compound	symmetry	case	theory	remark	result	observed
K3NaTeSeO6	No. 143	-	DFT (PBEsol)	-	calculated band gap 3.84 eV	-
TaNb3N4	No. 8	P atom occupying a N lattice site (next to 6 Nb), 1 in 12	MACE-MPA-0 (machine-learned potential)	-	substitutional energy 2.56 eV	-
Mg2ZnO3	No. 12	(100)-oriented surface, 12.8 Å film	DFT (PBE)	-	calculated band gap 2.42 eV	-
Sn4S7Se	No. 6	N atom occupying a S lattice site (site 7 of 7), 1 in 14	PBE+D3	doubtful	net spin magnetisation per cell 1 μ_B	-
TaNbN2	No. 44	(100)-oriented surface, 4.4 Å film	DFT (PBEsol)	-	DOS near EF (about ±0.2 eV) 0.821 states/eV per atom	-
WMoN	No. 109	(110)-oriented surface, 7.5 Å film	DFT (PBE)	doubtful: it includes the strain energy of another functional's geometry	surface energy γ 2.69 J/m^2	-
niobium disilicide	No. 153	neutral Nb vacancy, 27-atom cell, Nb-rich	r2SCAN meta-GGA	doubtful: it includes the strain energy of another functional's geometry	formation energy 4.28 eV	-
Ti2HfCN2	No. 156	under +1% of biaxial strain in the (0001) plane	r2SCAN meta-GGA	-	DOS near EF (about ±0.4 eV) 0.342 states/eV per atom	-
W3Mo	No. 65	(010)-oriented surface, 8.9 Å film	DFT (PBEsol)	-	surface energy γ 3.44 J/m^2	-
CaBaS2	No. 166	(11-20)-oriented surface, 6.3 Å film	HSE06@PBE	-	calculated band gap 2.51 eV	-
Hg2Zn3S5	R3m	(11-20) surface, 7.8 Å film	r2SCAN meta-GGA	-	surface energy γ 0.31 J/m^2	-
silver	-	(001)-cut slab, about 10 Å thick, with Fe for the outermost Ag	DFT (PBEsol)	-	DOS near EF (about ±0.2 eV) 1.134 states/eV per atom; spin polarization near the Fermi level -74.38 %; maximum spin magnetic moment on a single atom 3.036 μ_B	-
ScIn2Al3N6	P3m1	neutral Sc interstitial, 36-atom cell, from the pure elements	DFT (PBEsol)	-	formation energy 2.85 eV	-
TiGeSi	No. 22	-	DFT (PBEsol)	-	atomic volume 14.7 Å³/atom	-
rock-salt SrS	Fm-3m	(110) surface, 8.6 Å film	DFT (PBE)	-	IP 4.21 eV	-
CdZn2Se3	No. 156	neutral Cd vacancy, 24-atom cell	HSE06 hybrid DFT	doubtful	net spin magnetisation per cell 1.999 μ_B	-
BaSrTi2O6	I4mm	neutral Ti vacancy, 30-atom cell	DFT (PBEsol)	doubtful: the moment doesn't fit the electron count, so bands are partly filled on this k-mesh	net spin magnetisation per cell 3.753 μ_B; maximum spin magnetic moment on a single atom 0.459 μ_B	-
Zr2CN	No. 166	(10-10)-oriented surface, 4.7 Å film	DFT (PBE)	-	DOS near EF (about ±0.2 eV) 0.548 states/eV per atom	-
sodium ferrite	No. 166	(11-20)-oriented surface, 7.1 Å film	DFT-LDA	-	E_vac − EF 3.46 eV	-
MgAg2Cd	No. 225	neutral Cd-on-Ag antisite defect, 32-atom cell	rev-vdW-DF2	-	DOS near EF (about ±0.4 eV) 0.270 states/eV per atom	-
CSi4	C2/m	(010) surface, 7.0 Å film	r2SCAN meta-GGA	-	calculated band gap 0.00 eV	Si0.8C0.2 (alloy, amorphous): band gap 2.0 eV (film, plasma-deposited from SiH4 and C2H4)
SnSiO4	No. 113	(100)-oriented surface, 4.5 Å film	PBE0@PBE	-	E_vac − E_CBM 4.38 eV	-
chromium	-	(111)-cut slab, about 7 Å thick, with Mn for the outermost Cr	DFT-LDA	doubtful	magnetic moment per atom 0.35 μ_B/atom	-
ThNi	-	(100) film, about 14 Å thick	DFT (PBEsol)	-	DOS near EF (about ±0.2 eV) 0.956 states/eV per atom	-